Computed values

MgZn2Te3 in I-4m2 / HSE06 / atomic volume: 30.6 Å³/atom
InAl2NAs2 in P1 / PET-OMat-S (machine-learned potential) / atomic volume: 19.8 Å³/atom
Tl2HgSnS4 in C2 / r2SCAN / atomic volume: 27.5 Å³/atom
Cs2ZnSnTe3Se in Cm / r2SCAN / atomic volume: 37.7 Å³/atom
NbCoNi3Ag in R3m / PBEsol / atomic volume: 12.2 Å³/atom
Ni4Ag3 in I4/mmm / EAM (force field) / atomic volume: 14.0 Å³/atom
SrMg2V2O8 in R3m / r2SCAN / atomic volume: 12.5 Å³/atom
Nb4Mo3Fe in Pmmm / MACE-MPA-0 (machine-learned potential) / atomic volume: 16.4 Å³/atom